## PdPtSn (space group P63/mmc)
r2SCAN results
Fermi-level density of states g(E$_F$) in the presence of SOC: 0.43 per eV per atom